Calculated properties

tetragonal O3PbTi (P4mm, tetragonal), neutral O vacancy (V_O) (2-fold site), 30-atom supercell at +0.5% equibiaxial strain parallel to (001), pure elements as reservoirs | rSCAN (remark: doubtful: it includes the strain energy of another functional's geometry) | energy of formation: 5.38 eV
O8Ti3Zr (Cmmm, orthorhombic), neutral Zr-on-Ti antisite defect (Zr_Ti) (site 2 of 2), supercell size: 24 atoms, reference: pure elements | MACE-MPA-0+D3(BJ) (machine-learned potential) | energy of formation: -0.66 eV
AlNi (R-3m, rhombohedral), neutral Ni-on-Al antisite defect (Ni_Al), supercell size: 32 atoms, chemical potential limit: Ni-rich | MACE-MPA-0 (machine-learned potential) | energy of formation: -0.67 eV
MoN (P63/mmc, hexagonal), neutral Mo vacancy (V_Mo) (site 2 of 2), supercell size: 32 atoms, chemical potential limit: N-rich | LAK (remark: doubtful: it includes the strain energy of another functional's geometry) | energy of formation: -1.78 eV